## MoC (P-6m2), dissolved Be, Δμi ≤ 0 and vacancy E_f ≥ 0 as the only bounds on the rich limits, no limits from other compounds
r2SCAN results
remark: not checked against measurements
equilibrium Ea for interstitial diffusion from the ground-state site, Mo-rich: 4.66 eV
equilibrium Ea for interstitial diffusion from the ground-state site, C-rich: 4.66 eV

## Mo2C (Pbcn), dissolved Nb, Δμi ≤ 0 and vacancy E_f ≥ 0 as the only bounds on the rich limits, no limits from other compounds
optB86b-vdW on r2SCAN geometries results
remark: not checked against measurements
equilibrium Ea for interstitial diffusion from the ground-state site, Mo-rich: 7.02 eV
equilibrium Ea for interstitial diffusion from the ground-state site, C-rich: 7.30 eV

## RuSi (Pm-3m), dissolved W, Δμi ≤ 0 and vacancy E_f ≥ 0 as the only bounds on the rich limits, no limits from other compounds
optB86b-vdW on r2SCAN geometries results
remark: not checked against measurements
equilibrium Ea for interstitial diffusion from the ground-state site, Ru-rich: 8.33 eV
equilibrium Ea for interstitial diffusion from the ground-state site, Si-rich: 8.93 eV

## WN (Pm-3m), dissolved Ir, rich limits set by the pure elements or spontaneous vacancies, ignoring other compounds
PBEsol on r2SCAN geometries results
remark: not checked against measurements
equilibrium Ea for interstitial diffusion from the ground-state site, W-rich: 5.76 eV
equilibrium Ea for interstitial diffusion from the ground-state site, N-rich: 6.85 eV

## Nb2N (P-31m), dissolved Ga, Δμi ≤ 0 and vacancy E_f ≥ 0 as the only bounds on the rich limits, no limits from other compounds
PBEsol on r2SCAN geometries results
remark: not checked against measurements
equilibrium Ea for interstitial diffusion from the ground-state site, Nb-rich: 3.84 eV
equilibrium Ea for interstitial diffusion from the ground-state site, N-rich: 5.44 eV